Simulation summary

Calculations on the W0.5Mo0.5Se2/PtSTe vdW heterojunction with r2SCAN+rVV10 yield a binding energy E_b of 16.0 meV Å⁻², an interlayer spacing of 3.69 Å and an interfacial dipole step ΔV of 0.0773 eV.

Calculations on the ZnTe/ZnTe0.75S0.25 interface grown on ZnTe0.75S0.25(001) with HSE06 + SOC yield a CBO (ZnTe0.75S0.25 relative to ZnTe) of -0.476 eV, a VBO (ZnTe relative to ZnTe0.75S0.25) of 0.274 eV, a calculated bandgap of ZnTe of 2.02 eV and a calculated bandgap of ZnTe0.75S0.25 of 1.82 eV.